Calculated properties

Q: What does transition-state theory on HSE06-D3(BJ)//r²SCAN+rVV10 give for tricarbonyl(trimethylenemethane)ruthenium adsorbed on rutile SnO$_2$(110) terminated by 4.7 terminal and 4.7 bridging OH groups per nm² (cell footprint 1.29 nm²) (remark: not checked against measurements; sensitive to the slab's thickness)?
A: The Arrhenius activation energy of molecular desorption (250 °C) is 0.49 eV, the log10 of the rate constant of molecular desorption in s⁻¹ (150 °C) is 11.0, the log10 of the rate constant of molecular desorption in s⁻¹ (250 °C) is 12.2 and the log10 of the rate constant of molecular desorption in s⁻¹ (350 °C) is 12.9.

Q: What does transition-state theory on r²SCAN+rVV10 give for H2O adsorbed on a full inhibitor layer of aniline (bound by aniline → C6H6N* + ½ H2; 2.7 per nm²) on W(110) (clean surface) (cell footprint 1.48 nm²) (remark: this method missed its lab check on layers' densities and losses)?
A: The Arrhenius activation energy of molecular desorption (250 °C) is 0.32 eV, the log10 of the prefactor of molecular desorption in s⁻¹ (250 °C) is 15.2, the log10 of the rate constant of molecular desorption in s⁻¹ (150 °C) is 11.4, the log10 of the rate constant of molecular desorption in s⁻¹ (250 °C) is 12.1, the log10 of the rate constant of molecular desorption in s⁻¹ (350 °C) is 12.6 and the log10 of the rate constant of molecular desorption in s⁻¹ (450 °C) is 12.9.

Task: estimate the transition-state theory on r²SCAN+rVV10 result for tricarbonyl(trimethylenemethane)ruthenium adsorbed on a full inhibitor layer of aniline (bound by aniline → C6H6N* + ½ H2; 3.9 per nm²), less one molecule per cell, on Mo(110), with half a layer of O in threefold hollows (2×1) (1.82 nm² cell) (remark: not checked against measurements; with estimated vibrations).
Answer: Arrhenius activation energy of molecular desorption (250 °C) 0.49 eV, log10 of the prefactor of molecular desorption in s⁻¹ (250 °C) 17.6, log10 of the rate constant of molecular desorption in s⁻¹ (150 °C) 11.7 and log10 of the rate constant of molecular desorption in s⁻¹ (250 °C) 12.8

Q: What does transition-state theory on optB88-vdW//r²SCAN+rVV10 give for tricarbonyl(trimethylenemethane)ruthenium adsorbed on a full inhibitor layer of (dimethylamino)dimethyl(octyl)silane (bound by SiMe2(nOct)(NMe2) → SiC12H28N* + ½ H2; 1.9 per nm²) on bare Ru(0001) (1.57 nm² cell) (remark: not checked against measurements; it binds more strongly between the inhibitors; with estimated vibrations)?
A: The Arrhenius activation energy of molecular desorption (250 °C) is 1.06 eV, the log10 of the rate constant of molecular desorption in s⁻¹ (150 °C) is 4.9, the log10 of the rate constant of molecular desorption in s⁻¹ (250 °C) is 7.3 and the log10 of the rate constant of molecular desorption in s⁻¹ (350 °C) is 9.0.